Simulation summary

* orthorhombic Mo2C (No. 60), Y_Mo: RPBE on r2SCAN geometries (remark: not checked against measurements) solution energy (against bulk Y and bulk Mo) 0.70 eV
* hexagonal Ti5Si3 (No. 193), bound Cl–vacancy pair, with the vacancy on the Ti site,, Ti vacancy plus Cl, lowest of the inequivalent sites, 5 Ti in the first shell, vacancy formation energy included, Cl reference HCl minus released H2, removed Ti relative to pure Ti: RPBE on rescaled r2SCAN geometries (remark: not checked against measurements; a site further from the vacancy may bind it more) solution energy (without zero-point energy) 2.45 eV, solution energy (with zero-point energy from r2SCAN) 2.46 eV
* WC (P-6m2), Ti on W's site, rich limits set by the pure elements or spontaneous vacancies, ignoring other compounds: DFT (r2SCAN) (remark: not checked against measurements; may not be converged with the cell's size) solution energy (W-rich, Ti from bulk Ti) 0.11 eV, solution energy (C-rich, Ti from bulk Ti) -0.36 eV
* tetragonal TaTiN2 (No. 141), Mn_N, ordered phase of the alloy: RPBE on r2SCAN geometries (remark: not checked against measurements) solution energy (against bulk Mn and N2) 5.40 eV